Computed values

a constant relaxation time in r2SCAN with spin-orbit coupling run on Bi₂TeCl (space group R3̄m), temperature: 300 finished: intrinsic (undoped) thermoelectric power at 300 K = -64 μV/K